First-principles data

Q: What does DFT-PBEsol give for cobalt (0001) (R-3m) (14.7 Å film)?
A: The surface energy per unit area is 2.58 J m⁻².
When Co (phase not stated) is measured, the mean surface energy is 1.95 J/m² (at melting point).

Q: What does DFT-r2SCAN give for In5N2P3 (010) (Cm) (7.8 Å film)?
A: The surface energy per unit area is 0.75 J m⁻².

Q: What does AM05 give for HfTiSi (100) (P4/nmm) (11.2 Å film) (remark: doubtful: it includes the strain energy of another functional's geometry)?
A: The surface energy per unit area is 2.57 J m⁻².

Task: estimate the PET-OMat-S (machine-learned potential) result for the (0001) surface of Mg3YZn3 (P63/m) (11.4 Å film).
Answer: surface energy per unit area 0.86 J m⁻²

Q: What does DFT-r2SCAN give for Mg2CdZnS4 (010) (Cm) (8.0 Å film)?
A: The surface energy per unit area is 0.53 J m⁻².

Task: estimate the HISS result for MoCuAl4 (101) (P4/mmm) (13.5 Å film) (remark: doubtful: it includes the strain energy of another functional's geometry).
Answer: surface energy per unit area 0.72 J m⁻²

Task: estimate the PET-OMat-S (machine-learned potential) result for MnP-type nickel monosilicide (001) (13.8 Å film).
Answer: surface energy per unit area 1.81 J m⁻²

Q: What does optB88-vdW give for the (110) surface of HfAlC2 (P4/mmm) (6.8 Å film) (remark: doubtful: it includes the strain energy of another functional's geometry)?
A: The surface energy per unit area is 1.60 J m⁻².

Task: estimate the PET-OMat-S (machine-learned potential) result for the (100) surface of HfTiTa2Ge2 (I4mm) (7.6 Å film).
Answer: surface energy per unit area 2.09 J m⁻²

Task: estimate the DFT-r2SCAN result for Mn2SnF6 (11-20) (P-31m) (5.5 Å film).
Answer: surface energy per unit area 0.30 J m⁻²

Task: estimate the DFT-r2SCAN result for AgCuZn2 (100) (I-4m2) (3.7 Å film).
Answer: surface energy per unit area 1.21 J m⁻²

Q: What does rigid-ion Morse (force field) give for the (001) surface of BaTiO3 (P21/m) (6.3 Å film)?
A: The surface energy per unit area is 0.43 J m⁻².